Task: estimate the PBEsol+DMFT result for a neutral N interstitial in tetragonal Ti2CrCN2 (I4mm) (supercell size: 30 atoms) (remark: not the ground state).
Answer: maximum long-time d-shell magnetic moment in the paramagnetic phase 2.235 Bohr magnetons and maximum short-time (τ = 0) d-shell moment 2.683 Bohr magnetons

Task: estimate the DFT-HSE06 result for the tetragonal Mg2Pt4Pd2B (101) surface (I4/mmm) (film thickness 9.3 Å).
Answer: theoretical bandgap energy 0.00 eV

Task: estimate the BEEF-vdW result for monoclinic La4BiAs2 (P2_1/m).
Answer: density of electronic states g(E) within roughly 0.4 eV on either side of the Fermi level 0.870 states/eV per atom

Task: estimate the DFT-PBEsol result for an Au-on-Ru substitution (site 4 of 4) in trigonal Ru4Co9Cu (P3m1) (Au doping level: 25%).
Answer: density of electronic states g(E) within roughly 0.4 eV on either side of the Fermi level 1.119 states/eV per atom, spin polarization P close to the Fermi level -26.69 %, total magnetization of the cell 12.05 Bohr magnetons and largest atomic spin magnetic moment 1.741 Bohr magnetons

Task: estimate the DFT-HSE06 result for the (11-20) surface of HgZn2Se2Te (P3m1) (8.4 Å film).
Answer: theoretical bandgap energy 2.01 eV

Q: What does DFT-PBEsol give for the tetragonal Co2Ni (001) surface (I4_1/amd) (film thickness 5.2 Å)?
A: The density of electronic states g(E) within roughly 0.2 eV on either side of the Fermi level is 1.509 states/eV per atom, the spin polarization P close to the Fermi level is -77.30 % and the largest atomic spin magnetic moment is 1.931 Bohr magnetons.

Task: estimate the DFT-r2SCAN result for GaScO3 (R3c).
Answer: density 5.056 g/cm³, average nearest-neighbor distance ⟨dNN⟩ 1.964 Å, lattice parameter a 5.182 Å, c-axis length 13.78 Å and mean nearest-neighbour (NN) distance of scandium for a coordination number of 6 2.123 Å

Q: What does DFT-r2SCAN give for Ag substituting for Si in chalcopyrite MgSiAs2 (I-42d) (1 in 16)?
A: The total magnetization of the cell is 3 Bohr magnetons and the largest atomic spin magnetic moment is 0.263 Bohr magnetons.